Computed values

Calculations on a neutral Be atom interacting with a neutral Re atom in vacuum (lowest-energy electronic solution found, vs. two non-interacting atoms) with scalar-relativistic LDA (remark: not checked against measurements; lacks spin-orbit coupling, which matters here) yield an interaction energy (0.7 Å apart) of 156.4 eV, an interaction energy (0.8 Å apart) of 93.19 eV, an interaction energy (0.9 Å apart) of 56.01 eV, an interaction energy (1 Å apart) of 34.18 eV, an interaction energy (1.1 Å apart) of 20.96 eV and an interaction energy (1.2 Å apart) of 12.74 eV. With RPBE at r²SCAN's lattice, we obtain for nitrogen substituting for carbon complexed with the silicon vacancy (N(C)–V(Si)) in 4H-silicon carbide (P63mc) (4H polytype, charge state -2, C1 symmetry, close to Cs) a mean distance from N to 3 Si neighbours (for the defect's N) of 1.772 Å. Calculations on aqueous Si–N bond cleavage in Si(NH2)3-NH2 (Si3N4 cluster model) by H2O with the assistance of NH3 (3 additional explicit H₂O, etchant at 1 mol L⁻¹, alternative pathway (associative) rather than the lowest found) with ωB97M-V/C-PCM//B3LYP-D4 (remark: this method missed its lab check; ωB97M-V's Si-N barriers are far below those from measured etch rates) yield a Gibbs energy barrier at 25 °C (largest rise from the reactants or any minimum reached first) of 77.6 kJ/mol. With harmonic transition-state theory on rev-vdW-DF2, we obtain for the reaction SiI3CH3* → SiI2CH3* + I* on Si-terminated Mo3Si(110) (remark: this method missed its lab check on barriers) a log10 of the forward rate constant in s⁻¹ (200 °C) of 10.3, a log10 of the forward rate constant in s⁻¹ (300 °C) of 10.7, a log10 of the forward rate constant in s⁻¹ (400 °C) of 10.9, a log10 of the backward rate constant in s⁻¹ (300 °C, per site at unit coverages) of 5.3 and a log10 of the reaction probability per collision from the gas (300 °C) of 0.0. With r²SCAN+rVV10, we obtain for charge-compensated wurtzite Al0.83Sc0.17N with 4.17% of the cation sites and 4.17% of the N sites vacant (relaxed lattice parameters and positions (zero stress), one Al38Sc8N46 SQS, no configurational averaging) (remark: the same calculation in HSE06 missed its lab check) a calculated band gap (counting any defect levels) of 1.17 eV. With ωB97M-V//ωB97X-D3(BJ), we obtain for gaseous HfCpBr⁻ (doublet, anion of: bromo(cyclopentadienyl)hafnium) an electronic energy of the quartet relative to the doublet of 0.48 eV. Calculations on atomic N adsorbed on Ru(0001) precovered with 1.9 (EtCp) per nm² (1.59 nm² cell) with RPBE//rev-vdW-DF2 (remark: the same calculation in rev-vdW-DF2 missed its lab check on clean surfaces) yield a formation energy (against NH3(g) and H2(g)) of -0.03 eV. With PW6B95-D3(BJ)//ωB97X-D3(BJ), we obtain for gaseous Rh(SiH2Cl)Cl2 an energy of the singlet relative to the triplet of 7.6 kJ/mol. With RPBE//r²SCAN+rVV10, we obtain for the removal of one surface atom as IrCl3(g) on initially unpassivated iridium (111) surface with chlorine adsorbed to an areal density of 3.9 atoms/nm² (surface area of 0.76 nm² per cell) (remark: not checked against measurements; an upper bound) a removal energy (at the easiest site found, with any ligands taken from the surface) of 5.16 eV. With ωB97X-D3(BJ), we obtain for the silylation channel of the gas-phase BCl3 + Si2H6 reaction leading to BCl2SiH3 + SiH3Cl a reaction entropy at 298 K and 1 bar of 30.8 J/(mol K) and a zero-point contribution to the reaction enthalpy of 1.8 kJ/mol. With RPBE//rev-vdW-DF2, we obtain for atomic I adsorbed on Si-terminated hexagonal MoSi2(10-11) (remark: the same calculation in rev-vdW-DF2 missed its lab check on binding energies; the surface itself rearranges) a harmonic free energy of adsorption at 10 Pa (200 °C) of -1.03 eV, a harmonic free energy of adsorption at 10 Pa (300 °C) of -0.82 eV and a harmonic free energy of adsorption at 10 Pa (400 °C) of -0.61 eV. Calculations on the breaking of the Ge-Si bond in a cluster model of SiGe, GeH(SiH3)(OH)-SiH3, on reaction with F⁻ in the aqueous phase (3 extra explicit H2O, [etchant] = 1 M, direct route, no adduct) with LC-ωPBE-D3(BJ)/SMD//B3LYP-D4 (remark: this method missed its lab check; the change with temperature is unreliable; ωB97M-V's barriers for Ge and SiGe are far above those from measured etch rates) yield a log10 of the Eyring rate per bond in s⁻¹ (80 °C, 1 mol/L of etchant) of -11.7. Calculations on gaseous RuI3⁺ (quintet, cation of: ruthenium triiodide) with ωB97X-D3(BJ) (remark: a ground state's spin is unsure) yield a harmonic wavenumber (mode 1 of 6 in ascending order) of 10 cm-1, a harmonic wavenumber (mode 2 of 6 in ascending order) of 38 cm-1, a harmonic wavenumber (mode 3 of 6 in ascending order) of 56 cm-1, a harmonic wavenumber (mode 4 of 6 in ascending order) of 197 cm-1, a harmonic wavenumber (mode 5 of 6 in ascending order) of 301 cm-1 and a harmonic wavenumber (mode 6 of 6 in ascending order) of 331 cm-1. With PBEsol on rescaled r²SCAN geometries, we obtain for a free-standing (110) slab, 0.2 nm thick, of nickel monoaluminide (Pm-3m) (thickness of 1 atomic plane) (remark: this method missed its lab check on elements' work functions) a work function of 4.83 eV. With a collision-limit estimate on r²SCAN-D4//PBE0-D3(BJ), we obtain for the gas-phase reaction [In(NEt2)]2 → 2 In(NEt2) (remark: not checked against measurements) a log10 of an upper bound on the high-pressure rate constant in s⁻¹ (200 °C) of 7.3, a log10 of an upper bound on the high-pressure rate constant in s⁻¹ (300 °C) of 9.3 and a log10 of an upper bound on the high-pressure rate constant in s⁻¹ (400 °C) of 10.7. With HSE06, we obtain for gold substituting for aluminum (Au(Al)) in w-aluminum nitride a distance from the Au atom to its nearest neighbour, N (charge -2) of 2.20 Å and a displacement of the Au atom from the lattice site (charge -2) of 0.19 Å. Calculations on the elementary step Mo(NH2)Cl* → Mo(NH2)* + Cl* on β-Mo2N(001) (Mo/N termination) with harmonic transition-state theory on rev-vdW-DF2 (remark: this method missed its lab check on barriers; the program warned about an electronic state) yield a log10 of the forward rate constant in s⁻¹ (200 °C) of 5.2, a log10 of the forward rate constant in s⁻¹ (300 °C) of 6.6 and a log10 of the forward rate constant in s⁻¹ (400 °C) of 7.5. With r2SCAN, we obtain for Au on W's site at the coherent twin boundary on (112) in W (Im-3m) (remark: not checked against measurements) a segregation energy (on the site nearest the fault plane, negative if bound) of -0.496 eV and a segregation energy (on the lowest site near the fault, negative if bound) of -0.789 eV. Calculations on ZrO2:Sc (6.25 cat%) in the monoclinic P21/c phase with compensating V_O on 1.56% of sites (Zr30Sc2O63 SQS supercell, one configuration, matched to the polar phase's (001) plane at +3% biaxial strain, own lowest-energy orientation) with PBEsol (remark: not checked against measurements) yield an energy relative to the polar Pca21 film of -113.3 meV per formula unit. With PBEsol on r²SCAN+rVV10 geometries, we obtain for Ba-doped SrTiO3 perovskite (4 Ba replacing Sr per 8 f.u.) (disorder modeled by one SQS, zero external stress, Cc space group, a ≤ b ≤ c in pseudocubic notation) (remark: not checked against measurements) a mean Born effective charge of Ti along a of 6.74 e, a mean Born effective charge of Ti along b of 6.74 e, a mean Born effective charge of Ti along c of 6.61 e, a mean Born effective charge of O along a of -3.14 e, a mean Born effective charge of O along b of -3.14 e and a mean Born effective charge of O along c of -3.10 e. With transition-state theory on HSE06-D3(BJ)//r²SCAN+rVV10, we obtain for the reaction GaH(g) + H* → GaH2* (insertion in a surface bond) at a surface N atom on H-covered (000-1) surface of GaN (0.75 ML H coverage, 1.05 nm² surface cell) (remark: not checked against measurements) a log10 of the rate of crossing the barrier in s⁻¹ (from the gas at 1 Torr, per free site, 700 °C) of 4.5, a log10 of the rate of crossing the barrier in s⁻¹ (from the gas at 1 Torr, per free site, 900 °C) of 4.3, a log10 of the rate of crossing the barrier in s⁻¹ (from the gas at 1 Torr, per free site, 1100 °C) of 4.2, a log10 of the rate constant of crossing the barrier in s⁻¹ (from the adsorbed state, 700 °C) of 6.3, a log10 of the rate constant of crossing the barrier in s⁻¹ (from the adsorbed state, 900 °C) of 7.5 and a log10 of the rate constant of crossing the barrier in s⁻¹ (from the adsorbed state, 1100 °C) of 8.4. Calculations on one Sc atom on a free-standing h-BN monolayer with a four-atom vacancy (one N atom plus its three nearest neighbors removed) with rev-vdW-DF2 on r²SCAN+rVV10 geometries (remark: the same calculation in r2SCAN+rVV10 missed its lab check) yield a binding energy (at its deepest site, against the free atom, positive if bound) of 10.97 eV, an energy relative to the free atom (at the transition state for passing through) of -10.95 eV, an energy relative to an adatom on the pristine sheet (at its deepest site) of -10.44 eV and an energy relative to an adatom on the pristine sheet (at the transition state for passing through) of -10.42 eV. With transition-state theory on optB88-vdW//r²SCAN+rVV10, we obtain for tricarbonyl(trimethylenemethane)ruthenium adsorbed on a full inhibitor layer of acetylacetone (enol) (bound by Hacac → C5H7O2* + ½ H2; 2.7 per nm²) on clean (111) facet of Cu (1.48 nm² surface unit cell, gas-phase pressure of 10 Pa) (remark: not checked against measurements; it binds more strongly between the inhibitors; rates may be too high at low temperature; with estimated vibrations) a log10 of the equilibrium fractional coverage by the intact molecule, ignoring reactions (250 °C) of -9.6. With r²SCAN + Boltzmann transport with a constant mean free path, we obtain for YNiAl2 (Cmcm) (r²SCAN geometry, a < c < b setting) (remark: this method missed its lab check; a component's sign depends on the scattering that is assumed; so anisotropic that a polycrystal's value can lie far from the mean) an ordinary weak-field Hall coefficient at 295 K (negative if electron-like) (field along a) of -0.756 ×10⁻¹⁰ m³/C, an ordinary weak-field Hall coefficient at 295 K (negative if electron-like) (field along b) of 4.82 ×10⁻¹⁰ m³/C, an ordinary weak-field Hall coefficient at 295 K (negative if electron-like) (field along c) of 3.02 ×10⁻¹⁰ m³/C and an ordinary weak-field Hall coefficient at 295 K (negative if electron-like) (averaged over directions) of 2.36 ×10⁻¹⁰ m³/C.